Computed values

Hf₃Pt₁₂Ga in #123 by DFT-r2SCAN => CIELAB lightness L* 81, color coordinate a* 4, colour coordinate b* -1, CIELAB chroma C* 4
K₂SnS₄ in #12 by DFT-HSE06 => calculated direct gap E_g^dir 2.85 eV, calculated band gap with SOC 2.75 eV, calculated minimum direct band gap with spin-orbit coupling 2.85 eV
La₃YAg₄ in #123 by DFT-r2SCAN => DOS at the Fermi level 0.76 per eV per atom
Na3InCl6 in P-31c by r2SCAN+rVV10 => electron density-of-states effective mass 0.77 m_0, N_C (300 K) 1.7e+19 cm⁻³, energy separation between the two lowest conduction bands 0.37 eV, hole eff. mass 13 m_0, hole DOS mass m_dh 20 m_0, valence band effective density of states N_v at room temperature 2.2e+21 cm⁻³
MoHS in P21/m by r2SCAN+rVV10 => calculated E_gap 0.0 eV
Co₆AlGe in #123 by DFT-r2SCAN => formation energy -0.1 eV atom⁻¹
Sc6MnCo5 in Immm by DFT-r2SCAN => volume per atom 16 A^3/atom
BaPt₅Ge₂ in #71 by DFT-r2SCAN => Ba 5d partial density of states at the Fermi level per eV per Ba atom 0.35, Pt 5d partial density of states at the Fermi level per eV per Pt atom 0.25, Ge 4s partial density of states at the Fermi level per eV per Ge atom 0.028, Ge 4p partial density of states at the Fermi level per eV per Ge atom 0.32
Zn2TeS in Cm by DFT-r2SCAN => 11 component of the elastic stiffness tensor in Voigt notation 115 GPa, 12 component of the elastic stiffness tensor in Voigt notation 30.3 GPa, 13 component of the elastic stiffness tensor in Voigt notation 39.9 GPa, 22 component of the elastic stiffness tensor in Voigt notation 108 GPa, 23 component of the elastic stiffness tensor in Voigt notation 44.8 GPa, 33 component of the elastic stiffness tensor in Voigt notation 98.0 GPa
Pd6Pt2Au3 in P-1 by DFT-r2SCAN => DOS at the Fermi level 1.00 per eV per atom
DyPaSe4 in C2/m by r2SCAN+rVV10 => electron band mass 6.10 m_0
MnNpSn₂S₅ in #36 by r2SCAN+rVV10 => E above hull 82 meV per atom, crystal binding energy relative to isolated atoms 4.44 eV atom⁻¹, D_calc 5.19 g/cc, formation energy per atom including spin-orbit coupling -1.019 eV atom⁻¹